First-principles data

the study of adsorption in HSE06 (starting from r2SCAN's structures) run on AsPt8Te7 (0001) (R3m) (remark: on one of two sides that nearly tie) finished: adsorption energy E_ads of CO calculated with the HSE06 hybrid functional = 0.00 eV, ΔE_ads(H) − ΔE_ads(CO) (HSE06) = 0.00 eV
r2SCAN (on a learned potential's structures, which DFT didn't relax again where its forces were small, with any size correction from that potential's own relaxations) run on GaLuO3 (R-3), ion: Cu, by: interstitial, directions: 1 finished: diffusion barrier of interstitial copper along the most favourable path = 1.35 eV
r2SCAN+rVV10 run on ILi2Se42Ti21Zn (R3) finished: cell volume per atom = 25.7 A^3/atom
r2SCAN run on AgCTi2 (R-3m) finished: cell volume per atom = 14.1 A^3/atom
r2SCAN run on Hg2In8S13Se3Sn (R3m) finished: formation energy from the elements = -0.65 eV per atom
LDA against the same mixture relaxed again run on N14O6Si17 (P2_1), compare: mixture finished: LDA energy relative to the mixture of competing phases = 30 meV atom⁻¹
r2SCAN run on Pd2PtRh4 (R-3m) finished: modulus of rigidity = 103 GPa, Young's modulus = 272 GPa
r2SCAN+rVV10 run on TaVO4 (P21212) finished: density = 7.54 g/cm³, E_compound − E_competing phases = 39 meV atom⁻¹, E_coh = 7.07 eV per atom
HSE06 run on Ac2GeMgO6 (R32) finished: theoretical energy band gap = 3.88 eV
r2SCAN+D4 run on Pt2GaSe6 (C2/m) finished: cell volume per atom = 20.8 A^3/atom
r2SCAN+rVV10 run on GaGdIn6Se20 (10-1) (P1) finished: surface formation energy = 0.20 J m-2
r2SCAN+rVV10 run on Ba2SnTe4 (Ama2) finished: density = 5.34 g/cm³, E_compound − E_competing phases = 20 meV atom⁻¹, E_coh = 3.86 eV per atom
PBEsol run on OsPt7Ru8Sc15Si (Cm) finished: cell volume per atom = 16.1 A^3/atom
r2SCAN run on C2HfN2TaZr2 (Cmmm) finished: cell volume per atom = 11.9 A^3/atom
r2SCAN+rVV10 run on Al3CuN5P (112) (I-42m) (remark: may be polar) finished: surface formation energy = 2.73 J m-2
r2SCAN+rVV10 run on ordered Ga0.5Al15.5Sb19 (10-11) (R3) (remark: may be polar) finished: surface formation energy = 0.76 J m-2
r2SCAN run on IrNiSi4 (I4_1/amd) finished: cell volume per atom = 14.1 A^3/atom
r2SCAN run on AlPt5Zr (010) (Cmmm) finished: E_vac − EF = 4.54 eV
r2SCAN run on Sr21Eu2O24 (P2/m) finished: bulk modulus K = 92 GPa
r2SCAN run on Al2FeTe4 (I-4) finished: modulus of rigidity = 16 GPa, Young's modulus = 41 GPa
r2SCAN+rVV10 run on IrLa (Cmcm) finished: modulus of rigidity = 25 GPa, Young's modulus = 69 GPa
r2SCAN run on O7SiTa2 (C2/c) finished: bulk modulus K = 114 GPa
r2SCAN run on B2MoO6 (P222_1) finished: cell volume per atom = 12.6 A^3/atom
LDA run on BiSe (0001) (R3m) finished: surface formation energy = 0.17 J m-2
r2SCAN run on Fe3Si (Pm-3m) finished: total magnetic moment per atom = 1.89 μB/atom; vs expt.: Fe3Si (D0_3 (AlFe3 type), Fm-3m): saturation moment per atom = 1.21 μB (6.5 K)
r2SCAN+U+rVV10 run on Cu5NO5 (P-1) finished: bulk modulus K = 62 GPa
r2SCAN run on Si2Ta3Ti (P2_1/m) finished: modulus of rigidity = 114 GPa, Young's modulus = 286 GPa
r2SCAN run on Al2CoIr (Fm-3m) finished: maximum local magnetic moment = 0.93 μ_B, magnetization = 0.00 T, magnitude of the spin polarisation P at the Fermi energy = 0.00 %, lowest energy among non-FM spin configurations, referenced to FM = -64 meV per magnetic atom
r2SCAN run on Ni6Ag3Cd2In13 (P3m1) finished: cell volume per atom = 19.7 A^3/atom
r2SCAN+rVV10 run on SiTe2 (R3) finished: formation energy from the elements = -0.04 eV per atom
r2SCAN run on AcO8TlW2 (123) (I-4) (remark: perhaps lowered by a distortion) finished: surface formation energy = 0.53 J m-2
r2SCAN+rVV10 run on Tl6W2TeO18 (P42/mnm) finished: modulus of rigidity = 30 GPa, Young's modulus = 85 GPa